Computed values

DFT-r2SCAN gives monoclinic W2InCuO8 [C2/c] an E_f of -2.00 eV per atom.

HSE06+D3(BJ) gives rhombohedral Ti3SeS5 [R3] (in the Zr3SeS5 lattice) a calculated minimum vertical band gap of 0.899 eV.

DFT-HSE06 gives trigonal Zn4HgCdS6 [P3m1] a unit-cell edge length a of 3.935 Å, a c-axis lattice parameter of 19.52 Å, a crystal density of 4.866 g/cm^3 and an average nearest-neighbour interatomic distance of 2.390 Å.

DFT-r2SCAN gives orthorhombic NaH2SI [Pmma] a crystal density of 2.514 g/cm^3, an average nearest-neighbour interatomic distance of 1.962 Å, a unit-cell edge length a of 8.040 Å, a length of lattice vector b of 4.536 Å, a c-axis lattice parameter of 6.663 Å and an average distance from the Na site to its 10 nearest neighbors of 3.396 Å.

DFT-HSE06 predicts that tetragonal RhZr2Mg [P4mm] (remark: doubtful: it includes the strain energy of another functional's geometry) has an E_f of -0.50 eV per atom.

DFT-PBEsol predicts that MgSnBr6 [R-3] (+3% biaxial strain in the (0001) plane, other dimensions held) has an E(ε) − E(0) of 6.323 meV per atom and a mean in-plane stress σ∥ (positive = tensile) of 1.073 GPa.

HISS gives cubic AuFe4Nb [F-43m] (in the ZrFe4Au lattice) a total magnetic moment per atom of 1.66 μB/atom.

DFT-HSE06 gives tetragonal Hg5SSe4 [I4/mmm] (remark: without LO-TO splitting) a highest-frequency Γ mode without LO–TO splitting of 184 1/cm.

DFT-r2SCAN predicts that tetragonal AuRaSeF [P4/nmm] (remark: without LO-TO splitting) has a highest-frequency Γ mode without LO–TO splitting of 247 1/cm.

rVV10 gives rhombohedral TiSeHI [R3m] a directionally averaged hole effective mass (harmonic mean) of 1.669 m_e, a G_VRH of 22.23 GPa, an isotropic Young's modulus in the Voigt–Reuss–Hill (VRH) scheme of 56.93 GPa, a single-crystal elastic constant C11 of 128.1 GPa and a single-crystal elastic constant C12 of 43.74 GPa.

LAK predicts that TiN (titanium mononitride) (under biaxial strain of -1.2% in the (111) plane) has a density of electronic states g(E) within roughly 0.2 eV on either side of the Fermi level of 0.417 states/eV per atom, an avg. Fermi velocity vF of 7.134 10⁵ m/s, an E(ε) − E(0) of 4.821 meV per atom and a mean in-plane stress σ∥ (positive = tensile) of -7.375 GPa.

DFT-HSE06 gives vanadium aluminium carbide MAX phase [P63/mmc] a density of electronic states g(E) within roughly 0.2 eV on either side of the Fermi level of 0.420 states/eV per atom.